Within DFT-PBEsol, the (100) surface of SrRhPdP2 (I-4m2) (8.3 Å film) is found to have a WF of 3.76 eV. A film with its surfaces parallel to the (010) planes of Ta₂NbP (slab thickness of about 14 Å, indexed in the ordered cell, Nb atoms nearest the surface replaced with Zr) was studied in DFT-HSE06, where its WF equals 3.83 eV. Within DFT-r2SCAN, a (001)-oriented surface of orthorhombic PtCu₅Zn₆ (Immm) (thickness t = 11.5 Å) is found to have a WF of 4.69 eV. A (100)-oriented surface of tetragonal TaCo₄Al₃ (I4/mmm) (thickness t = 8.2 Å) was studied in r²SCAN+rVV10, where its WF equals 4.73 eV. Within DFT-HSE06, a (100)-oriented surface of tetragonal Ag₂CuInS₄ (I4̄) (thickness t = 11.2 Å) is found to have a WF of 5.80 eV. Within DFT-HSE06, a film with its surfaces parallel to the (110) planes of HfTiMoNi (around 9 angstroms thick, outermost nickel swapped out for platinum) is found to have a WF of 4.53 eV. Within DFT-r2SCAN, a (100)-oriented surface of tetragonal TiCoGe₂ (P4/nmm) (thickness t = 5.5 Å) is found to have a WF of 4.38 eV. Within DFT-HSE06, a (110)-oriented surface of cubic MgAgCuIn (F4̄3m) (thickness t = 4.6 Å) is found to have a WF of 4.02 eV. Within DFT-PBEsol, a (101)-oriented surface of tetragonal HfTa₄Si₃ (I4/mcm) (thickness t = 6.8 Å) is found to have a WF of 4.03 eV. Within DFT-r2SCAN, a (001)-oriented surface of orthorhombic NbVMo₃ (Cmcm) (thickness t = 4.4 Å) is found to have a WF of 4.49 eV. Within DFT-HSE06, the (11-20) surface of PtNi2Si4 (R-3m) (3.7 Å film) is found to have a WF of 5.19 eV. Within DFT-PBEsol, a (101)-oriented surface of tetragonal ZrTa₂Al₄ (I4/mmm) (thickness t = 4.2 Å) is found to have a WF of 4.53 eV.